At the BLYP level, Ga7P2As2Sb3 (#8) shows a calculated energy separation between the highest filled and lowest empty states of 0.000 eV.